Simulation summary

With r2SCAN-D4/SMD//B3LYP-D4 with no outer waters, we obtain for the aqueous conversion of [Ru(C2H5O7P2)(OH)(H2O)3]⁻ (octahedral, doublet, ligand bound by 2 phosphoryl O, protonated at alcohol O and phosphoryl O) to [Ru(C2H4O7P2)(H2O)3]⁻ (octahedral, doublet, ligand bound by 1 alcohol O and 2 phosphoryl O, protonated at phosphoryl O) (balanced by liquid water; ligand, in any protonation state: 1-hydroxyethane-1,1-diphosphonate) (remark: not checked against measurements) a standard Gibbs energy change at 25 °C of 8.8 kJ/mol.
With r2SCAN+rVV10, we obtain for the reaction acetone → C3H5O* + H* (by C-H scission, with the H going to the surface's N) on clean TiN(100) (1.16 nm² cell) (remark: this method missed its lab check on barriers; its electronic state is in doubt) an activation barrier (from the adsorbed state) of 1.15 eV and a transition-state energy (relative to the separated reactants) of -0.18 eV.
With PBE0-D3(BJ)//ωB97X-D3(BJ), we obtain for the gas-phase dissociative electron attachment e⁻ + SnCl3(StBu) → SnCl3⁻ + StBu (remark: not checked against measurements) a thermochemical threshold energy at 0 K of -1.20 eV.
With DD-RSH-CAM, we obtain for a Na interstitial defect in C40 molybdenum disilicide a distance from the Na atom to its nearest neighbour, Si (charge +1) of 2.23 Å and a distance from the Na atom to its nearest neighbour, Si (charge 0) of 2.26 Å.
Calculations on the reaction [C2H2N3]* + MoO2Cl2 → Cl* + [C2H2N3]MoO2Cl at a full inhibitor layer of 1,2,4-triazole (bound by triazole + NH2* → C2H2N3* + NH3; 3.4 per nm²), less one molecule per cell, on amorphous Si3N4 with 4.3 NH2 and 4.3 NH per nm² (1.16 nm² cell, gas at 10 Pa) with transition-state theory on optB88-vdW//r2SCAN+rVV10 (remark: not checked against measurements; its edge-sharing tetrahedra may be unusually reactive; one patch of a glass that a learned potential made; the slab has a lower form; with estimated vibrations) yield a log10 of the net rate per site in s⁻¹, ignoring competing reactions (250 °C) of -13.6, a log10 of the net rate per site in s⁻¹, ignoring competing reactions (400 °C) of -10.6 and a log10 of the net rate per site in s⁻¹, ignoring competing reactions (550 °C) of -8.8.
Calculations on gaseous [Cu(iPr-fmd)]2 (iPr-fmd: N,N'-diisopropylformamidinato) with PBE0-D3(BJ) yield a dipole moment of 0.00 D, a HOMO energy of -5.12 eV, a calculated HOMO-LUMO gap of 4.91 eV, a zero-point energy of 1143.3 kJ/mol, a standard entropy at 298 K of 707 J/(mol K) and a harmonic wavenumber of the strongest infrared band of 1680 cm-1.
Calculations on a H interstitial defect next to Al incorporated on the Ti sublattice in anatase titanium dioxide [I4_1/amd] (charge 0, C1 symmetry, local vibrational mode: the highest of 2, mainly a stretch of O-H) with r²SCAN yield an anharmonic fundamental wavenumber (along this mode alone) of 3399 cm-1, an anharmonic first-overtone wavenumber of 6613 cm-1, an anharmonic fundamental wavenumber (with D in place of H) of 2507 cm-1, an anharmonic H/D wavenumber ratio of 1.356 and an anharmonic change of the wavenumber (from the harmonic one) of -5.0 %.
Calculations on the etch reaction AlF3(s) + 2 Hdmae(g) → AlF(dmae)2(g) + 2 HF(g) (dmae = 2-dimethylaminoethoxide) of AlF3 (bulk) [R-3c] with HSE06-D3(BJ)//r2SCAN+rVV10 (remark: only r2SCAN+rVV10 has a lab check's verdict) yield an overall reaction energy per atom removed of 2.14 eV.
Calculations on the etch step (*O)Si(CH3)3 + HF(g) + NH3(g) → *OH + NH3(g) + SiF(CH3)3(g) (HF breaking the last Si-O back bond, with NH3 as the proton's relay) on α-cristobalite SiO2(101) at a single-silanol coverage of 4.9 groups/nm² (1.63 nm² cell) with HSE06-D3(BJ)//r2SCAN+rVV10 (remark: not checked against measurements; other bonds change too) yield a reaction energy (from the separated reactants to the separated products) of 0.05 eV, a reaction energy (from the separated reactants to the adsorbed products, before desorption) of -1.16 eV and a desorption energy of both gaseous products of 1.21 eV.
With HSE06 ΔSCF on r2SCAN+rVV10 geometries, we obtain for a Si atom (in Cl5Si2; bonded to 3 Cl and Si, and to O of the surface) of reacted Si2Cl6 (split into Cl5Si2 (on Hf and O) and Cl (on Hf)) on HfO2(-111) (monoclinic, hydroxylated, 2.3 terminal OH nm⁻² + 2.3 bridging OH nm⁻²) (coverage 0.76 per nm²) (remark: not checked against measurements; other products may be lower) a core-level Si 2p3/2 binding-energy shift (relative to Si bonded to 3 Cl and Si in gaseous Si2Cl6) of -1.59 eV.
With r²SCAN, we obtain for oxygen interstitial defect in amorphous In-Ga-Zn oxide of metal composition In:Ga:Zn = 5:1:6 (at a site where it rests at charge 0 as a peroxide ion, with O bonded to Ga at 1.88 Å, In at 2.37 Å, and O bonded to Zn at 2.01 Å, Zn at 2.12 Å, In at 2.36 Å) (remark: a learned potential made the glass; not checked against measurements, and a related check on crystals missed; a single hole may be bound too weakly; one site in one model; includes a lasting rearrangement of the glass) a transition level below conduction band (0/-1) of 1.02 eV, a transition level below conduction band (-1/-2) of 0.51 eV, a transition level above valence band (0/-1) of 0.09 eV and a transition level above valence band (-1/-2) of 0.60 eV.
With GGA-PBEsol, we obtain for antipolar orthorhombic (Pbca) ZrO2 with La on 12.5% of the cation sites, Ce on 6.25% of the cation sites and compensating vacancies on 3.12% of the O sites (stress-free, one quasi-random Zr26La4Ce2O62 cell) (remark: not checked against measurements; the antipolar phase is strongly distorted) a shortest edge of the pseudocubic cell of 5.155 Å, a middle edge of the pseudocubic cell of 5.181 Å and a longest edge of the pseudocubic cell of 5.270 Å.